Simulation summary

tristrontium diphosphide (P-3m1) | r²SCAN | density: 3.42 g/cm³ | cohesive energy: 3.68 eV/atom [observed: Sr3P2 (phase not stated): density 2.68 g/cm³]